DFT results

| formula | symmetry | system | theory | remark | result |
|---|---|---|---|---|---|
| surface-hydroxylated m-ZrO₂(1̄11) (4.5 OH_br/nm²) | - | surface Zr atom (bonded to 6 O, and to N of the adsorbate; 1.5 Å below the adsorbate-free surface's top heavy atom) beside intact adsorbed SiMe2(NMe2)2, coverage 0.75 per nm² | r2SCAN on r2SCAN+rVV10 geometries | a bond of the surface opens | initial-state Bader charge of Zr (no core hole) 2.64 e; Zr Bader charge (core-hole state, incl. hole charge) 2.69 e |
| amorphous SiO₂ bearing 4.1 OH groups per square nanometer | - | Zr atom (in C4H12N2Zr; bonded to 2 N, and to 2 O of the surface) of the adsorbed product of the step O-H* + O-Zr(NMe2)3* → (O)2Zr(NMe2)2* + HNMe2 (earlier: Zr(NMe2)4 binds at O-H and loses NMe2 as HNMe2), coverage 0.69 per nm² | r2SCAN on r2SCAN+rVV10 geometries | one small patch, and a learned potential made the glass; the surface is metastable, as it has a lower form; the product may have lower forms | initial-state Bader charge of Zr (no core hole) 2.44 e; Zr Bader charge (core-hole state, incl. hole charge) 2.41 e; change in adsorbate Bader electron population from the ground state to the core-hole state (overestimates electron transfer) 0.31 |
| hafnium zirconate (HfZrO₄) | Pc | Ga_Hf, polar orthorhombic phase, Hf and Zr in alternate (001) planes, charge -1 | r2SCAN meta-GGA | - | Bader partial charge q on one zirconium atom lying 4.1 Å from the defect center 2.67 e; Bader partial charge q on one oxygen atom lying 4.8 Å from the defect center -1.34 e |